First-principles data

[LAK] Ba2SrSO6 (space group Fm-3m, cubic), at 4.5 GPa: calculated band gap = 4.91 eV
[DFT (PBEsol)] Mg2Pd2Ga (space group Immm): lowest optical phonon at the zone centre (negative if imaginary) = 73.33 cm⁻¹
[r2SCAN meta-GGA] LuRuZn2 (space group I4/mmm, tetragonal): resistivity from phonons at 300 K (in the basal plane) = 14.53 μΩ cm, resistivity from phonons at 300 K (along c) = 19.08 μΩ cm, electron-phonon coupling constant λ = 0.315, electrons' mean free path at 300 K = 8.744 nm
[DFT (PBEsol)] NbTi2Ru (space group P4/mmm, tetragonal): density of states within about 0.2 eV of the Fermi level = 0.883 states/eV per atom, mean Fermi velocity = 4.149 10⁵ m/s, shear modulus (Hill average) = 68.09 GPa, Young's modulus (Hill average) = 181.0 GPa, elastic constant C11 = 299.7 GPa, elastic constant C12 = 147.0 GPa
[DFT (PBEsol)] AcLu3O4Se2 (space group Cm, monoclinic): shear modulus (Hill average) = 58.11 GPa, Young's modulus (Hill average) = 148.4 GPa, highest zone-centre vibration of the computed cell = 521.6 cm⁻¹, energy of mixing from Ac2O2Se and Lu2O2Se in the P-3m1 structure = 62.32 meV/atom, Poisson's ratio (Hill average) = 0.277, longitudinal speed of sound in a polycrystal = 4.514 km/s
[r2SCAN meta-GGA] In2Ga2AlAs5 (space group Imm2, orthorhombic), on the lattice of In2Ga2AlSb5: lowest optical phonon at the zone centre (negative if imaginary) = 53.22 cm⁻¹
[DFT (PBEsol)] NaAgS (space group P4/nmm, tetragonal) (remark: doubtful: the gap is so narrow that the bands may be inverted): mean electron effective mass = 0.08 m_e
[DFT (PBEsol)] Y2RhGe (space group Amm2, orthorhombic), on the lattice of Y2AuGe (remark: without LO-TO splitting): highest zone-center phonon frequency = 190 cm-1
[TASK] Mg2BeZn3Te6 (space group P3m1, trigonal): hole mass (harmonic mean over directions) = 0.403 m_e
[PET-OMat-S (machine-learned potential)] MgIrNiGa (space group I-4m2, tetragonal): volume = 13.8 Å³/atom
[HSE06 hybrid DFT] IrAl3 (space group P-3m1, trigonal) (remark: doubtful: it includes the strain energy of another functional's geometry): formation energy = -0.36 eV/atom
[DFT (PBEsol)] MgCu2SnTe3Se (space group Cm, monoclinic): bulk modulus = 51 GPa
[MACE-MPA-0 (machine-learned potential)] AuCuGa (space group P3m1, trigonal): formation energy = -0.07 eV/atom
[DFT (PBEsol)] AgGa3As2Se2 (space group P-4m2): formation energy = -0.35 eV/atom
[r2SCAN meta-GGA] TiPtHg (space group P4/nmm), on the lattice of TiPtAu: density of states within about 0.2 eV of the Fermi level = 0.794 states/eV per atom
[HSE06 hybrid DFT] CdGaAlSSe3 (space group P1, triclinic): calculated band gap = 2.97 eV